With transition-state theory on r2SCAN+rVV10, we obtain for a single F atom adsorbed on monolayer 1T-PtS2 (remark: this method missed its lab check on barriers) a rate per path of hopping in the easiest direction (25 °C) of 94 s⁻¹, a rate per path of hopping in the easiest direction (100 °C) of 15000 s⁻¹, a rate per path of hopping in the easiest direction (250 °C) of 4.9e+06 s⁻¹ and a rate per path of hopping in the easiest direction (400 °C) of 1.2e+08 s⁻¹.
Calculations on an isolated Al adatom on Al(111) with 0.25 ML of Pd substituted into the surface layer with transition-state theory on PBEsol with r2SCAN+rVV10's prefactor (remark: not checked against measurements; the added element's arrangement is assumed) yield a rate per path of hopping in the easiest direction (25 °C) of 0.56 s⁻¹, a rate per path of hopping in the easiest direction (100 °C) of 240 s⁻¹, a rate per path of hopping in the easiest direction (250 °C) of 250000 s⁻¹ and a rate per path of hopping in the easiest direction (400 °C) of 1.2e+07 s⁻¹.
With transition-state theory on RPBE with PBEsol's prefactor, we obtain for isolated Ni(ads) on biaxially strained Rh(111) (ε = −3%, compressive) (remark: not checked against measurements; functionals disagree on its spin; only a scale, as the barrier is under 3 kT) a rate per path of hopping in the easiest direction (400 °C) of 2.1e+11 s⁻¹.
With transition-state theory on RPBE with PBEsol's prefactor, we obtain for a single Ti adatom on Pd(111) (remark: the same calculation in r2SCAN+rVV10 missed its lab check on barriers; the program warned about an electronic state; the slab's magnetism may be an artefact) a rate per path of hopping in the easiest direction (25 °C) of 2.8e+10 s⁻¹ and a rate per path of hopping in the easiest direction (100 °C) of 7.7e+10 s⁻¹.
Calculations on an isolated aluminum adatom on the (0001) surface of ruthenium subjected to 3% tensile biaxial strain with transition-state theory on r2SCAN+rVV10 (remark: not checked against measurements) yield a rate per path of hopping in the easiest direction (25 °C) of 2.2e+08 s⁻¹, a rate per path of hopping in the easiest direction (100 °C) of 1.6e+09 s⁻¹, a rate per path of hopping in the easiest direction (250 °C) of 1.5e+10 s⁻¹ and a rate per path of hopping in the easiest direction (400 °C) of 5.3e+10 s⁻¹.
With transition-state theory on RPBE with rev-vdW-DF2's prefactor, we obtain for one germanium atom adsorbed on the bare (001) face of β-phase Mo2N (remark: the same calculation in r2SCAN+rVV10 missed its lab check on barriers) a rate per path of hopping in the easiest direction (25 °C) of 7.3e-08 s⁻¹, a rate per path of hopping in the easiest direction (100 °C) of 0.00069 s⁻¹, a rate per path of hopping in the easiest direction (250 °C) of 24 s⁻¹ and a rate per path of hopping in the easiest direction (400 °C) of 7700 s⁻¹.
With transition-state theory on rev-vdW-DF2 with r2SCAN+rVV10's prefactor, we obtain for a single adatom of Ga on a one-layer-thick MoTe2 sheet (remark: the same calculation in r2SCAN+rVV10 missed its lab check on barriers) a rate per path of hopping in the easiest direction (25 °C) of 2.4e+10 s⁻¹, a rate per path of hopping in the easiest direction (100 °C) of 6.9e+10 s⁻¹ and a rate per path of hopping in the easiest direction (250 °C) of 2.3e+11 s⁻¹.
Calculations on a single Au adatom on monolayer 1T-ZrS2 with transition-state theory on PBEsol with r2SCAN+rVV10's prefactor (remark: the same calculation in r2SCAN+rVV10 missed its lab check on barriers) yield a rate per path of hopping in the easiest direction (25 °C) of 1.2e+06 s⁻¹, a rate per path of hopping in the easiest direction (100 °C) of 2.2e+07 s⁻¹, a rate per path of hopping in the easiest direction (250 °C) of 5.6e+08 s⁻¹ and a rate per path of hopping in the easiest direction (400 °C) of 3.4e+09 s⁻¹.
With transition-state theory on r2SCAN+rVV10, we obtain for an isolated ruthenium adatom on the (111) surface of gold subjected to 1.5% tensile biaxial strain (remark: not checked against measurements; only a scale, as the barrier is under 3 kT) a rate per path of hopping in the easiest direction (250 °C) of 2.5e+11 s⁻¹ and a rate per path of hopping in the easiest direction (400 °C) of 4.2e+11 s⁻¹.
With transition-state theory on HSE06//r2SCAN+rVV10 with r2SCAN+rVV10's prefactor, we obtain for a single Ge atom adsorbed on monolayer 1T-PtSe2 (remark: the same calculation in r2SCAN+rVV10 missed its lab check on barriers) a rate per path of hopping in the easiest direction (25 °C) of 0.0095 s⁻¹, a rate per path of hopping in the easiest direction (100 °C) of 8.8 s⁻¹, a rate per path of hopping in the easiest direction (250 °C) of 21000 s⁻¹ and a rate per path of hopping in the easiest direction (400 °C) of 1.6e+06 s⁻¹.
Calculations on isolated Ti(ads) on biaxially strained Pt(111) (ε = −3%, compressive) with transition-state theory on RPBE with r2SCAN+rVV10's prefactor (remark: not checked against measurements) yield a rate per path of hopping in the easiest direction (25 °C) of 6.7e+09 s⁻¹, a rate per path of hopping in the easiest direction (100 °C) of 2.4e+10 s⁻¹ and a rate per path of hopping in the easiest direction (250 °C) of 1.1e+11 s⁻¹.
With transition-state theory on r2SCAN+rVV10, we obtain for a single W adatom on Ta(110) with 0.25 ML Cu substituted into the top layer (remark: not checked against measurements; the added element's arrangement is assumed) a rate per path of hopping in the easiest direction (25 °C) of 2.8e-13 s⁻¹, a rate per path of hopping in the easiest direction (100 °C) of 3.1e-08 s⁻¹, a rate per path of hopping in the easiest direction (250 °C) of 0.017 s⁻¹ and a rate per path of hopping in the easiest direction (400 °C) of 27 s⁻¹.
With transition-state theory on r2SCAN+rVV10, we obtain for a single adatom of H on a one-layer-thick WS2 sheet (remark: this method missed its lab check on barriers) a rate per path of hopping in the easiest direction (25 °C) of 2.3e+09 s⁻¹, a rate per path of hopping in the easiest direction (100 °C) of 1.4e+10 s⁻¹, a rate per path of hopping in the easiest direction (250 °C) of 1.2e+11 s⁻¹ and a rate per path of hopping in the easiest direction (400 °C) of 4.3e+11 s⁻¹.
Calculations on an isolated platinum adatom on the (111) surface of iridium subjected to 1.5% tensile biaxial strain with transition-state theory on RPBE with r2SCAN+rVV10's prefactor (remark: not checked against measurements) yield a rate per path of hopping in the easiest direction (25 °C) of 1.9e+08 s⁻¹, a rate per path of hopping in the easiest direction (100 °C) of 1.2e+09 s⁻¹, a rate per path of hopping in the easiest direction (250 °C) of 9.2e+09 s⁻¹ and a rate per path of hopping in the easiest direction (400 °C) of 2.9e+10 s⁻¹.
With transition-state theory on PBEsol with r2SCAN+rVV10's prefactor, we obtain for an individual Ga atom on an uncovered MgO(100) substrate (remark: the same calculation in r2SCAN+rVV10 missed its lab check on barriers; only a scale, as the barrier is under 3 kT) a rate per path of hopping in the easiest direction (25 °C) of 8.7e+10 s⁻¹, a rate per path of hopping in the easiest direction (100 °C) of 1.5e+11 s⁻¹, a rate per path of hopping in the easiest direction (250 °C) of 2.9e+11 s⁻¹ and a rate per path of hopping in the easiest direction (400 °C) of 4.1e+11 s⁻¹.
With transition-state theory on HSE06//r2SCAN+rVV10, we obtain for a single Y atom adsorbed on monolayer 1T-SnS2 (remark: the same calculation in r2SCAN+rVV10 missed its lab check on barriers; the program warned about an electronic state; may depend on the cell and k-mesh; the prefactor is assumed, and may be tenfold off) a rate per path of hopping in the easiest direction (25 °C) of 0.0090 s⁻¹, a rate per path of hopping in the easiest direction (100 °C) of 11 s⁻¹, a rate per path of hopping in the easiest direction (250 °C) of 38000 s⁻¹ and a rate per path of hopping in the easiest direction (400 °C) of 3.7e+06 s⁻¹.